H1 Sn1 Th1 [Cmcm, No. 63] | r2SCAN | total magnetic moment per atom: 0.00 μB/atom
Cs3 O4 V1 [Imm2, No. 44] | r2SCAN+rVV10 | total magnetic moment per atom: 0.00 μB/atom
Co4 Mg3 Si4 [I-43m, No. 217] | PBEsol | total magnetic moment per atom: 0.00 μB/atom
Ac2MgGeO6 [Fm-3m] | r2SCAN | total magnetic moment per atom: 0.00 μB/atom
Cd1 In1 Mg1 [Imm2, No. 44] | r2SCAN | total magnetic moment per atom: 0.00 μB/atom
Mg1 Na2 Sn1 [P63/mmc, No. 194] | r2SCAN | total magnetic moment per atom: 0.00 μB/atom
Ag2 H2 Pd1 [P-3m1, No. 164] | r2SCAN | total magnetic moment per atom: 0.00 μB/atom
In1 Ta1 Te4 Tl2 [I-42m, No. 121] | r2SCAN+rVV10 | total magnetic moment per atom: 0.00 μB/atom
Al1 F4 Li1 [C2/c, No. 15] | r2SCAN | total magnetic moment per atom: 0.00 μB/atom
Ba2ZrSe4 [I4/mmm] | r2SCAN+rVV10 | total magnetic moment per atom: 0.00 μB/atom
Ca1 P3 Pd3 Sr2 [P-62m, No. 189] | r2SCAN | total magnetic moment per atom: 0.00 μB/atom
Hg3 Sr3 Tb1 Tl1 [R-3m, No. 166] | r2SCAN (remark: 4f moments left out) | total magnetic moment per atom: 0.00 μB/atom
Cl2 I1 Ir1 [Cmcm, No. 63] | r2SCAN+rVV10 | total magnetic moment per atom: 0.00 μB/atom
H6 Ir1 Na1 Sc1 [F-43m, No. 216] | PBEsol | total magnetic moment per atom: 0.00 μB/atom
Fe1 Ru2 Ta1 [Fm-3m, No. 225] | r2SCAN | total magnetic moment per atom: 1.19 μB/atom
N2 Na1 Nb1 [P63/mmc, No. 194] | r2SCAN+rVV10 | total magnetic moment per atom: 0.00 μB/atom
Ag2 Br6 Te1 [P-31m, No. 162] | r2SCAN+rVV10 | total magnetic moment per atom: 0.00 μB/atom
PbLa2S4 [I-42d] | r2SCAN+rVV10 | total magnetic moment per atom: 0.00 μB/atom
Br4 Cl1 Cs1 [P21/m, No. 11] | r2SCAN+rVV10 | total magnetic moment per atom: 0.00 μB/atom
AcAgO2 [P63/mmc] | r2SCAN | total magnetic moment per atom: 0.00 μB/atom
C1 Ga2 Ni6 [Fm-3m, No. 225] | r2SCAN | total magnetic moment per atom: 0.00 μB/atom
Ga4 Ge1 S4 [Cc, No. 9] | r2SCAN+rVV10 | total magnetic moment per atom: 0.00 μB/atom
SmVO4 [Ia-3d] | r2SCAN (remark: 4f moments left out) | total magnetic moment per atom: 0.00 μB/atom
Rh1 V3 [R-3m, No. 166] | r2SCAN+rVV10 | total magnetic moment per atom: 0.00 μB/atom